{"compound": "freestanding ZrO₂ membrane with (101) faces and 5 cation layers, derived from the tetragonal P42/nmc polymorph", "system": "top and bottom surfaces each with 3 H₂O added per 45 Å², Miller indices of the 3.6 × 3.6 × 5.2 Å cell", "method": "LDA on r2SCAN+rVV10 geometries", "remark": "the same calculation in r2SCAN+rVV10 missed its lab check", "surface energy σ (mean of both faces, relative to the crystal and free H2O at 0 K) [J m-2]": -0.18, "energy of adsorption on the initially bare film, per H₂O (negative when energetically favoured) [eV]": -1.509}
{"compound": "slab model of the monoclinic Hf₀.₅Zr₀.₅O₂ (1̄11) surface (P21/c, free-standing, 5 cation layers)", "system": "Hf/Zr in alternate layers, double-sided adsorption, 1 HF per side, cell area 44 Å²", "method": "r2SCAN+rVV10", "remark": "not checked against measurements", "surface energy σ (mean of both faces, relative to the crystal and free HF at 0 K) [J m-2]": 0.64, "E_rel w.r.t. monoclinic P21/c bulk and HF(g) at 0 K [meV per cation]": 174.8, "energy of adsorption on the initially bare film, per HF (negative when energetically favoured) [eV]": -2.173}
{"compound": "cubic Ta (tantalum)", "space_group": "Im3̄m", "system": "(9 9 2̄) facet, stepped surface with (110) terraces, unreconstructed", "method": "RPBE on rescaled PBEsol geometries", "remark": "not checked against measurements", "surface energy σ [J m-2]": 2.37}
{"compound": "free-standing slab model of the anatase (I41/amd) TiO₂ (100) surface containing 8 cation layers", "system": "2×1 cell, with 2 × (O replaced by 2 F) on each face per 72 Å² cell", "method": "one-shot HSE06 on r2SCAN+rVV10 orbitals and geometries", "remark": "not checked against measurements", "surface energy σ (mean of both faces, relative to the crystal and free HF and H2O at 0 K) [J m-2]": 0.00, "ΔE_rxn per O exchanged for 2 F (clean-slab reference, HF consumed, H₂O formed, negative if favored) [eV]": -1.538, "ionization energy shift with respect to the bare film (referenced to the bulk band edge, average of both faces) [eV]": 1.27}
{"compound": "slab model of the monoclinic HfO₂ (010) surface (P21/c, free-standing, 8 cation layers)", "system": "clean slab", "method": "HSE06 on r2SCAN+rVV10 geometries", "remark": "not checked against measurements", "surface energy σ (mean of both faces) [J m-2]": 1.45, "relative energy with the bulk monoclinic (P21/c) phase set to zero [meV per cation]": 299.0, "abs. face-to-face vacuum-level offset [eV]": 0.00}
{"compound": "tetragonal ZrAl₃ (zirconium trialuminide)", "space_group": "I4/mmm", "system": "(001) face, outer planes as cut: Al2/Zr/Al/Al2 at depths of 0.0/2.1/2.2/4.3 Å, axes: 4.0 × 4.0 × 17.3 Å", "method": "optB88-vdW//rev-vdW-DF2", "remark": "not checked against measurements", "surface energy σ (at mid-range chemical potentials) [J m-2]": 1.50}
{"compound": "free-standing rutile (P42/mnm) SnO₂(101) slab with 6 cation layers", "system": "1 O per face in a 27 Å² surface unit cell, each replaced with 2 Cl", "method": "one-shot HSE06 on r2SCAN+rVV10 orbitals and geometries", "remark": "not checked against measurements", "surface energy σ (mean of both faces, relative to the crystal and free HCl and H2O at 0 K) [J m-2]": 0.83, "energy relative to the bulk rutile (P42/mnm) phase and free HCl and H2O at 0 K [meV per cation]": 236.1, "ΔE_rxn per O exchanged for 2 Cl (clean-slab reference, HCl consumed, H₂O formed, negative if favored) [eV]": -1.367, "ionization energy shift with respect to the bare film (referenced to the bulk band edge, average of both faces) [eV]": 0.67}
{"compound": "TaSi2", "space_group": "P6422", "system": "(10-12) surface, outer planes as cut: TaSi/Si/Si/Si at depths of 0.0/0.4/0.8/0.9 Å", "method": "rev-vdW-DF2", "remark": "not checked against measurements", "surface energy σ (at mid-range chemical potentials) [J m-2]": 2.70, "surface energy σ (Si-poor limit) [J m-2]": 2.75, "surface energy σ (Si-rich limit) [J m-2]": 2.66}
{"compound": "free-standing rutile (P42/mnm) GeO₂(110) slab with 2 cation layers", "system": "clean slab", "method": "r2SCAN+rVV10", "remark": "not checked against measurements", "surface energy σ (mean of both faces) [J m-2]": 1.21, "E − E_bulk(rutile, P42/mnm) [meV per cation]": 678.1, "abs. face-to-face vacuum-level offset [eV]": 0.00}
{"compound": "isolated MgO(100) slab of 8 cation planes built from the B1 (Fm-3m) phase", "system": "2×2 slab model with a 35 Å² cross section, 4 H₂O added to each of its two faces", "method": "PBEsol on r2SCAN+rVV10 geometries", "remark": "the same calculation in r2SCAN+rVV10 missed its lab check", "surface energy σ (mean of both faces, relative to the crystal and free H2O at 0 K) [J m-2]": -0.55, "energy of adsorption on the initially bare film, per H₂O (negative when energetically favoured) [eV]": -0.845}
{"compound": "HfSi", "space_group": "Pnma", "system": "(111) surface, outer planes as cut: Hf/Si/Hf/Si at depths of 0.0/0.3/0.4/1.1 Å, axes: 6.9 × 3.8 × 5.2 Å", "method": "RPBE//rev-vdW-DF2", "remark": "not checked against measurements", "surface energy σ [J m-2]": 2.06}
{"compound": "freestanding (112̄0)-oriented α-Al₂O₃ (corundum structure, R3̄c) film 6 cation layers thick", "system": "top and bottom surfaces each with 1 H₂O added per 36 Å², Miller indices of the 4.8 × 4.8 × 13.0 Å cell", "method": "PBEsol on r2SCAN+rVV10 geometries", "remark": "the same calculation in r2SCAN+rVV10 missed its lab check", "surface energy σ (mean of both faces, relative to the crystal and free H2O at 0 K) [J m-2]": 1.16, "energy of adsorption on the initially bare film, per H₂O (negative when energetically favoured) [eV]": -2.218}
{"compound": "orthorhombic IrSi (iridium monosilicide)", "space_group": "Pnma", "system": "(101) face, outer planes as cut: Ir2/Si/Si/Si at depths of 0.0/0.2/0.7/1.7 Å, axes: 5.6 × 3.3 × 6.3 Å", "method": "rev-vdW-DF2", "remark": "not checked against measurements", "surface energy σ [J m-2]": 2.42}